First-principles data

compound, space group, case, theory, remark, result
Sn₂Si₄CGe₅, P1, shear strain of +3% between the [001] and [010] directions, r2SCAN meta-GGA, -, energy difference ΔE with respect to the unstrained lattice 3.377 meV/atom; shear stress 1.703 GPa
PbRe2O6, R-3m, -2.4% uniaxial strain along [0001], DFT (PBE), doubtful, energy difference ΔE with respect to the unstrained lattice 10.46 meV/atom
TiWO₄, Cmmm, -1.2% isotropic strain within the (001) plane, CHGNet 0.3.0 (machine-learned potential), doubtful: it relaxed to a cell whose proportions differ from the given one's by over 8%, energy difference ΔE with respect to the unstrained lattice 1.184 meV/atom; half-trace of the in-plane stress tensor (compression negative) -1.754 GPa
MgI₂, R3̄m, -0.8% isotropic strain within the (0001) plane, PBE+D3(BJ), -, energy difference ΔE with respect to the unstrained lattice 0.902 meV/atom; half-trace of the in-plane stress tensor (compression negative) -0.495 GPa
L12 PdAu3, Pm-3m, +1.5% uniaxial strain along [001], DFT (PBEsol), -, energy difference ΔE with respect to the unstrained lattice 0.719 meV/atom; uniaxial stress (tension positive) 0.854 GPa
ordered Hf₀.₄Ti₀.₆N, Immm, +0.8% isotropic strain within the (001) plane, CHGNet 0.3.0 (machine-learned potential), -, energy difference ΔE with respect to the unstrained lattice 1.077 meV/atom; half-trace of the in-plane stress tensor (compression negative) 1.997 GPa
ScGaO₃, Pnma, uniaxial [001] strain of -1.5%, DFT (PBE), -, energy difference ΔE with respect to the unstrained lattice 1.760 meV/atom; uniaxial stress (tension positive) -3.508 GPa
La2RuAlO6, I4/m, "+1.5% biaxial strain in the (001) plane, other dimensions held", MACE-MPA-0 (machine-learned potential), -, energy difference ΔE with respect to the unstrained lattice 6.119 meV/atom; half-trace of the in-plane stress tensor (compression negative) 5.259 GPa
ordered W₀.₇₅Mo₀.₂₅O₃, P4, -1.5% isotropic strain within the (001) plane, MACE-MPA-0 (machine-learned potential), -, energy difference ΔE with respect to the unstrained lattice 3.252 meV/atom; half-trace of the in-plane stress tensor (compression negative) -2.567 GPa
MoS2, -, "sheet, -0.8% biaxial strain in its plane", DFT (PBEsol), -, energy difference ΔE with respect to the unstrained lattice 2.223 meV/atom; average in-plane stress (tensile positive) -1.444 N/m
MnFeGa2F10, C2/m, -3% biaxial strain in the (001) plane, DFT (PBE), doubtful, energy difference ΔE with respect to the unstrained lattice 9.087 meV/atom
rock-salt PbTe, -, +0.5% isotropic strain within the (001) plane, PET-OMat-S (machine-learned potential), -, energy difference ΔE with respect to the unstrained lattice 0.546 meV/atom; half-trace of the in-plane stress tensor (compression negative) 0.485 GPa
Ti₅SiN₈, I4̄, uniaxial [100] strain of +1%, DFT (PBE), -, energy difference ΔE with respect to the unstrained lattice 0.237 meV/atom; uniaxial stress (tension positive) 0.623 GPa
ordered W₀.₅Mo₀.₅O₃, P4cc, uniaxial [001] strain of +1.5%, SevenNet-0 (machine-learned potential), -, energy difference ΔE with respect to the unstrained lattice 1.283 meV/atom; uniaxial stress (tension positive) 1.807 GPa
PtNi4, R-3m, -2% biaxial strain in the (0001) plane, DFT (PBE), doubtful, energy difference ΔE with respect to the unstrained lattice 13.85 meV/atom
Cs2AgSbI6, P4/mmm, -0.75% uniaxial strain along [110], MACE-MPA-0 (machine-learned potential), -, energy difference ΔE with respect to the unstrained lattice 0.147 meV/atom; uniaxial stress (tension positive) -0.137 GPa